r2SCAN on r2SCAN+rVV10 geometries gives a Cl atom (in CH3AlCl; bonded to Al) of reacted AlMe2Cl (split into CH3AlCl2 (with Cl from the slab, with no bond to the surface) and CH3 (on Si)) on Cl-terminated Si(100)-(2×1) (one Cl per dimer atom) (coverage 0.85 per nm²) (remark: other products may be lower) a Bader charge of Cl (ground state) of -0.81 e, a Bader charge of Cl (with the core hole, counting its charge) of 0.03 e and an adsorbate's gain of Bader electrons with the core hole (which overstates the charge transfer) of 0.16.
r2SCAN on r2SCAN+rVV10 geometries predicts that a Cl atom (bonded to 2 Hf of the surface) of reacted SiMe3Cl (split into C3H9Si (on O) and Cl (on Hf)) on clean monoclinic HfO₂(001) surface (coverage 0.95 per nm²) (remark: the surface is metastable, as it has a lower form; other products may be lower) has a Bader charge of Cl (ground state) of -0.68 e, a Bader charge of Cl (with the core hole, counting its charge) of 0.04 e and an adsorbate's gain of Bader electrons with the core hole (which overstates the charge transfer) of 0.23.
r2SCAN on r2SCAN+rVV10 geometries predicts that a Cl atom (in BCl2; bonded to B, and to Al of the surface) of reacted BCl3 (split into BCl2 (on Al and N) and Cl (on Al)) on bare, unpassivated (101̄0) AlN (coverage 1.08 per nm²) (remark: other products may be lower) has a Bader charge of Cl (ground state) of -0.73 e, a Bader charge of Cl (with the core hole, counting its charge) of -0.01 e and an adsorbate's gain of Bader electrons with the core hole (which overstates the charge transfer) of 0.23.
r2SCAN on r2SCAN+rVV10 geometries gives a Cl atom (in C3H7Cl2Si; bonded to Si, and to Cu of the surface) of reacted Si(nPr)Cl3 (split into C3H7Cl2Si (on Cu) and Cl (on Cu)) on bare Cu(111) surface (coverage 1.14 per nm²) (remark: other products may be lower) a Bader charge of Cl (ground state) of -0.74 e, a Bader charge of Cl (with the core hole, counting its charge) of -0.08 e and an adsorbate's gain of Bader electrons with the core hole (which overstates the charge transfer) of 0.60.
r2SCAN on r2SCAN+rVV10 geometries predicts that a Cl atom (in Cl3Ta; bonded to Ta) of reacted TaCl5 (split into Cl3Ta (on Ni and Si) and 2 × Cl (on Si)) on bare NiSi(010), in the setting Pnma, whose b is the shortest axis (coverage 0.89 per nm²) (remark: the thin slab distorts; the surface is metastable, as it has a lower form; other products may be lower) has a Bader charge of Cl (ground state) of -0.50 e, a Bader charge of Cl (with the core hole, counting its charge) of 0.04 e and an adsorbate's gain of Bader electrons with the core hole (which overstates the charge transfer) of 0.82.
r2SCAN on r2SCAN+rVV10 geometries gives a Cl atom (bonded to Si, and to Ti of the surface; Cl-Si 2.39 Å, Cl-surface Ti 2.50 Å; one of 2 alike) of intact adsorbed Si(nPr)Cl3 on bare, unpassivated (100) TiN (coverage 0.86 per nm²) (remark: at best metastable, as a reacted form is lower; a bond of the surface opens) a Bader charge of Cl (ground state) of -0.74 e, a Bader charge of Cl (with the core hole, counting its charge) of -0.05 e and an adsorbate's gain of Bader electrons with the core hole (which overstates the charge transfer) of 0.39.
r2SCAN on r2SCAN+rVV10 geometries gives a Cl atom (in BCl2; bonded to B; one of 2 alike) of the adsorbed product of the step O-H* + BCl3 → O-BCl2* + HCl on OH-terminated α-cristobalite SiO₂(101) bearing 4.9 single Si–OH groups per square nanometer (coverage 0.61 per nm²) (remark: the product may have lower forms) a Bader charge of Cl (ground state) of -0.70 e, a Bader charge of Cl (with the core hole, counting its charge) of 0.06 e, an adsorbate's gain of Bader electrons with the core hole (which overstates the charge transfer) of 0.14 and a range of the initial-state Cl 2p3/2 shifts over the like atoms (highest less lowest) of 0.14 eV.
r2SCAN on r2SCAN+rVV10 geometries gives a Cl atom (bonded to 2 Ir of the surface) of reacted SiMeCl3 (split into CH3Cl2Si (on Ir and O) and Cl (on Ir)) on Ir(111) surface with a 1/4 ML (2×2) oxygen overlayer in fcc hollow sites (coverage 0.98 per nm²) (remark: other products may be lower) a Bader charge of Cl (ground state) of -0.35 e, a Bader charge of Cl (with the core hole, counting its charge) of 0.03 e and an adsorbate's gain of Bader electrons with the core hole (which overstates the charge transfer) of 0.64.
r2SCAN on r2SCAN+rVV10 geometries predicts that a Cl atom (bonded to Si; one of 2 alike) of intact adsorbed SiCl2 on bare, unpassivated (110) NiAl (coverage 1.08 per nm²) has a Bader charge of Cl (ground state) of -0.75 e, a Bader charge of Cl (with the core hole, counting its charge) of -0.09 e and an adsorbate's gain of Bader electrons with the core hole (which overstates the charge transfer) of 0.77.
r2SCAN on r2SCAN+rVV10 geometries gives a Cl atom (in Cl3Mo; bonded to Mo, and to Co of the surface; one of 2 alike) of the adsorbed product of the step MoCl4* → MoCl3* + Cl* (earlier: MoCl5 dissociates at its bond to Cl) on bare Co(0001) surface (coverage 1.19 per nm²) (remark: the product may have lower forms) a Bader charge of Cl (ground state) of -0.54 e, a Bader charge of Cl (with the core hole, counting its charge) of -0.03 e, an adsorbate's gain of Bader electrons with the core hole (which overstates the charge transfer) of 0.76 and a range of the initial-state Cl 2p3/2 shifts over the like atoms (highest less lowest) of 0.19 eV.
r2SCAN on r2SCAN+rVV10 geometries gives a Cl atom (bonded to Zr, and to Ru of the surface; one of 2 alike) of intact adsorbed ZrCl4 on O(2×2)/Ru(0001) surface with hcp-site O at 1/4 ML coverage (coverage 0.99 per nm²) a Bader charge of Cl (ground state) of -0.59 e, a Bader charge of Cl (with the core hole, counting its charge) of -0.02 e and an adsorbate's gain of Bader electrons with the core hole (which overstates the charge transfer) of 0.56.
r2SCAN on r2SCAN+rVV10 geometries gives a Cl atom (bonded to 3 Mo of the surface) of reacted SiMe3Cl (split into C3H9Si (on Mo) and Cl (on Mo)) on bare Mo(110) (coverage 0.89 per nm²) (remark: other products may be lower) a Bader charge of Cl (ground state) of -0.67 e, a Bader charge of Cl (with the core hole, counting its charge) of -0.13 e and an adsorbate's gain of Bader electrons with the core hole (which overstates the charge transfer) of 0.51.
r2SCAN on r2SCAN+rVV10 geometries predicts that a Cl atom (bonded to Ti, and to Al of the surface; Cl-Ti 2.47 Å, Cl-surface Al 2.27 Å) of intact adsorbed TiCl4 on clean α-Al₂O₃(0001) surface (coverage 0.73 per nm²) (remark: partly dissociated, with a bond stretched by over 18%) has a Bader charge of Cl (ground state) of -0.70 e, a Bader charge of Cl (with the core hole, counting its charge) of 0.02 e and an adsorbate's gain of Bader electrons with the core hole (which overstates the charge transfer) of 0.23.
r2SCAN on r2SCAN+rVV10 geometries gives a Cl atom (bonded to W, and to Ru of the surface; Cl-W 2.32 Å, Cl-surface Ru 2.41 Å) of intact adsorbed WOCl4 on bare, unpassivated (110) RuAl (coverage 1.00 per nm²) (remark: at best metastable, as a reacted form is lower) a Bader charge of Cl (ground state) of -0.47 e, a Bader charge of Cl (with the core hole, counting its charge) of -0.01 e and an adsorbate's gain of Bader electrons with the core hole (which overstates the charge transfer) of 0.72.
r2SCAN on r2SCAN+rVV10 geometries predicts that a Cl atom (bonded to B; accepting 2 H bonds from O) of intact adsorbed BCl3 on am-InGaZnO₄ with a surface OH concentration of 6.9 per nm² (coverage 0.86 per nm²) (remark: one small patch, and a learned potential made the glass; the surface is metastable, as it has a lower form; a bond of the surface opens) has a Bader charge of Cl (ground state) of -0.72 e, a Bader charge of Cl (with the core hole, counting its charge) of 0.01 e and an adsorbate's gain of Bader electrons with the core hole (which overstates the charge transfer) of 0.18.
r²SCAN gives Cl migration by the interstitial mechanism in PtAl2 in Fm-3m (at the highest saddle for diffusion in three dimensions, Cl next to 2 Al and 2 Pt, host Al displaced off the lattice sites) a Bader charge of Cl of -0.86 e and a Bader volume of Cl of 19.0 Å³.
r2SCAN on r2SCAN+rVV10 geometries predicts that a Cl atom (in ClMoO2; bonded to Mo) of the adsorbed product of the step MoO2Cl2 → MoO2Cl* + Cl* on clean Ge(100)-p(2×2) with buckled dimers (coverage 0.78 per nm²) (remark: the product may have lower forms; less sure, as electrons probably drifted into a level that the hole pulls down) has a Bader charge of Cl (with the core hole, counting its charge) of 0.10 e and an adsorbate's gain of Bader electrons with the core hole (which overstates the charge transfer) of 0.54.
r2SCAN on r2SCAN+rVV10 geometries predicts that a Cl atom (bonded to 3 W of the surface; one of 4 alike) of the adsorbed product of the step MoCl3* → MoCl2* + Cl* (earlier: MoCl5 dissociates at its bond to Cl, then the fragment gives Cl to the face) on bare W(110) surface (coverage 0.88 per nm²) (remark: one Cl had left the Mo atom beforehand, which the equation doesn't show; the product may have lower forms) has a Bader charge of Cl (ground state) of -0.63 e, a Bader charge of Cl (with the core hole, counting its charge) of -0.12 e, an adsorbate's gain of Bader electrons with the core hole (which overstates the charge transfer) of 0.58 and a range of the initial-state Cl 2p3/2 shifts over the like atoms (highest less lowest) of 0.14 eV.
r2SCAN on r2SCAN+rVV10 geometries predicts that a Cl atom (in Cl4Si2; bonded to Si; Cl-Si 2.03 Å; one of 2 alike) of reacted Si2Cl6 (split into Cl4Si2 (on O and Zr) and 2 × Cl (on Zr)) on clean monoclinic ZrO₂(1̄11) surface (coverage 0.75 per nm²) (remark: other products may be lower) has a Bader charge of Cl (ground state) of -0.73 e, a Bader charge of Cl (with the core hole, counting its charge) of 0.03 e and an adsorbate's gain of Bader electrons with the core hole (which overstates the charge transfer) of 0.17.
r2SCAN on r2SCAN+rVV10 geometries gives a Cl atom (in BClH2N; bonded to B) of the adsorbed product of the step N-BCl2* + NH3 → N-BCl(NH2)* + HCl (earlier: BCl3 binds at N-H and loses Cl as HCl) on β-Si₃N₄(0001) termination carrying 6.0 NH₂ + 6.0 NH per nm² (coverage 0.67 per nm²) (remark: the product may have lower forms) a Bader charge of Cl (ground state) of -0.76 e, a Bader charge of Cl (with the core hole, counting its charge) of 0.04 e and an adsorbate's gain of Bader electrons with the core hole (which overstates the charge transfer) of 0.16.